Computed values

Q: What does r2SCAN-D4//ωB97X-D3(BJ) give for the pre-reaction complex of the gas-phase ligand exchange AlH(C$_{2}$H$_{5}$)$_{2}$ + BH$_{3}$ → AlH$_{2}$(C$_{2}$H$_{5}$) + BH$_{2}$CH$_{2}$CH$_{3}$ (S = 0) (remark: not checked against measurements)?
A: The 298 K enthalpy referenced to the isolated reactants is -191.1 kJ mol⁻¹.

Q: What does PW6B95-D3(BJ)//ωB97X-D3(BJ) give for the product complex of the gas-phase abstraction Ru(C6H6)(chd) + F → Ru(cyclo[CH2CHCHCHCHCH])(C6H6) + HF (doublet; chd: 1,3-cyclohexadiene) (remark: not checked against measurements)?
A: The 298 K enthalpy referenced to the isolated reactants is -241.3 kJ mol⁻¹.